BiIn2P in P-4m2 / hybrid DFT (HSE06) (remark: doubtful: it includes the strain energy of another functional's geometry) / energy relative to the composition-weighted average of InP and InBi in their F-43m forms: 91.25 meV atom⁻¹